First-principles data

Crystal	Symmetry	System	Method	Remark	VBM depth below vacuum [eV]
AuSbS2 (100)	P-1	10.7 Å film	MGGAC	-	6.1
SrAuBi (110)	F-43m	12.5 Å film	PBEsol	-	3.6
FeF2 (ferrous fluoride)	Pbcn	(010) facet, 11.5 Å film	r2SCAN	not the ground state; doubtful: the run may have ended in a false, metastable or unconverged electronic or spin state	3.8
SrCaGe (110)	F-43m	13.0 Å film	r2SCAN	-	3.2
Rb2AgNbS4 (010)	Fddd	10.1 Å film	HISS+SOC	-	5.8
CaPb2O2Cl2	C2/m	2D slab, 1 layer	optB86b-vdW	-	6.3
RbKSe5	Cm	(010) surface, 16.8 Å film	LDA	doubtful: the cells may differ in a second way, such as a distortion that only some of them made, so their differences needn't come from the stated change	4.4
In5Cl3I2 (100)	C2/m	19.0 Å film	HSE06	-	5.5
CuAl2AsSe2	I-4m2	(100) surface, 3.9 Å film	PBEsol	-	4.9
Al2NP (11-20)	R3m	5.2 Å film	LAK	-	5.5
PdTl2Br2Cl4 (101)	I4/mmm	11.3 Å film	r2SCAN+rVV10	-	7.0
In4GaP4As (010)	Imm2	6.2 Å film	PBEsol	-	5.0